With LAK on r2SCAN geometries, we obtain for an O atom (bonded to 1 Ga and 2 Zn; 2.50 Å from the defect) at interstitial H (charge +1; as a hydroxyl; nearest metals Ga at 2.4 Å, Zn at 2.6 Å, Ga at 3.2 Å, Zn at 3.4 Å and Zn at 3.6 Å) in amorphous Ga-Zn oxide (Ga:Zn = 1:1) (remark: such values missed their lab check; a learned potential made the glass; includes a lasting rearrangement of the glass) a ¹⁷O quadrupole coupling constant (C_Q) of 3.71 MHz. Calculations on an O atom (bonded to 1 In and 3 Zn; 3.83 Å from the defect) at interstitial H (charge +1; as a hydroxyl; nearest metals Zn at 2.4 Å, In at 2.5 Å, Zn at 2.5 Å, In at 2.9 Å and Zn at 3.1 Å) in amorphous indium zinc oxide with an atomic In:Zn ratio of 2:1 with r2SCAN meta-GGA (remark: such values missed their lab check; a learned potential made the glass) yield a ¹⁷O quadrupole coupling constant (C_Q) of 2.12 MHz and an EFG asymmetry parameter η of 0.66. Calculations on an O atom (bonded to 4 In at 2.13 to 2.31 Å) in amorphous indium gallium oxide with an atomic In:Ga ratio of 3:1 (defect-free, melt-quenched sample 7) with HSE06 on r2SCAN geometries (remark: such values missed their lab check; a learned potential made the glass; the sign means little, as η is near 1) yield a ¹⁷O quadrupole coupling constant (C_Q) of 2.03 MHz. With HSE06 on r2SCAN geometries, we obtain for an O atom (bonded to 3 Ga at 1.81 to 1.91 Å) in amorphous In-Ga oxide (In:Ga = 1:5) (defect-free, quenched sample 5) (remark: such values missed their lab check; a learned potential made the glass) a ¹⁷O quadrupole coupling constant (C_Q) of 5.83 MHz. Calculations on an O atom (bonded to 3 In, 1 Ga and 1 Zn; 3.91 Å from the defect) at an O vacancy (charge +2; the missing O was bonded to 2 Ga and 1 Zn; nearest metals Zn at 2.1 Å, Ga at 2.4 Å, Zn at 2.9 Å, Ga at 2.9 Å and In at 3.1 Å) in InGaZnO<sub>4</sub> (amorphous) with r2SCAN meta-GGA (remark: such values missed their lab check; a learned potential made the glass) yield a ¹⁷O quadrupole coupling constant (C_Q) of 0.76 MHz and an EFG asymmetry parameter η of 0.42. With LAK on r2SCAN geometries, we obtain for an O atom (bonded to 2 Ga and 2 Zn; 2.74 Å from the defect) at an O vacancy holding one H (charge -1; as H on metal; the missing O was bonded to 3 Ga; nearest metals Ga at 1.5 Å, Ga at 1.7 Å, Ga at 2.1 Å, Zn at 3.6 Å and Ga at 3.6 Å) in amorphous gallium zinc oxide with an atomic Ga:Zn ratio of 2:1 (remark: such values missed their lab check; a learned potential made the glass; metals trap two of the electrons) a ¹⁷O quadrupole coupling constant (C_Q) of 2.86 MHz. With LAK on r2SCAN geometries, we obtain for an O atom (bonded to 4 In; 3.87 Å from the defect) at an O vacancy (charge +2; the missing O was bonded to 4 In; nearest metals In at 2.3 Å, In at 2.4 Å, In at 2.5 Å, In at 2.8 Å and In at 3.0 Å) in amorphous In-Ga oxide (In:Ga = 2:1) (remark: such values missed their lab check; a learned potential made the glass) a ¹⁷O quadrupole coupling constant (C_Q) of -2.68 MHz. Calculations on an O atom (bonded to 2 Ga and 1 Zn; 3.68 Å from the defect) at interstitial H (charge +1; as a hydroxyl; nearest metals Ga at 2.3 Å, Zn at 2.4 Å, Zn at 2.8 Å, Ga at 3.0 Å and Ga at 3.3 Å) in amorphous gallium zinc oxide with an atomic Ga:Zn ratio of 5:1 with HSE06 on r2SCAN geometries (remark: such values missed their lab check; a learned potential made the glass) yield a ¹⁷O quadrupole coupling constant (C_Q) of 4.77 MHz.